{"formula": "*Al(CH3)ClF → *AlClF + *CH3 on the Al-terminated (110) facet of Al3Ta", "xc": "rev-vdW-DF2", "remark": "this method missed its lab check", "activation energy from the adsorbed reactant [eV]": 0.87, "E_TS − E(gas-phase reactant) [eV]": -1.18}